crystal; symmetry; system; method; remark; surface formation energy [J m-2]
(11-20) As2 Au1 Cs5 surface; No. 166; 6.1 Å film; PBEsol; -; 0.17
(100) Ba1 Pd1 Rh1 Sb2 surface; No. 129; 4.7 Å film; PET-MAD-S 1.6 (machine-learned potential); -; 0.64
(101) ordered MgIn₀.₈Al₀.₂ surface; No. 123; 9.4 Å film; HSE06; doubtful: it includes the strain energy of another functional's geometry; 0.71
(010) ordered Ga₁.₅Al₀.₅Se₀.₅Te₂.₅ surface; No. 8; 8.3 Å film; LDA; doubtful: it includes the strain energy of another functional's geometry; 0.39
Ti6CoCu5; C2/m; (001) surface, 12.6 Å film; MACE-MPA-0 (machine-learned potential); -; 1.57
(11-20) Cu1 Ir1 Sr1 Zn1 surface; No. 160; 10.7 Å film; optB88-vdW; doubtful: it includes the strain energy of another functional's geometry; 1.13
(110) ordered Ba₀.₇₅Ca₀.₂₅ surface; No. 123; 10.1 Å film; PBEsol; -; 0.39
(100) As1 Sb1 Sr3 surface; No. 59; 4.7 Å film; LDA; doubtful: it includes the strain energy of another functional's geometry; 0.81
Ni3GeSi; P-6m2; (11-20) surface, 7.6 Å film; SevenNet-0 (machine-learned potential); -; 1.21
(110) Mn2 Ti7 surface; No. 12; 11.5 Å film; SevenNet-0 (machine-learned potential); -; 2.15
(110) Al1 Co1 Ti1 surface; No. 63; 10.9 Å film; r2SCAN; -; 2.44
(110) Cu5 Pd4 surface; No. 139; 11.3 Å film; HSE06; doubtful: it includes the strain energy of another functional's geometry; 1.38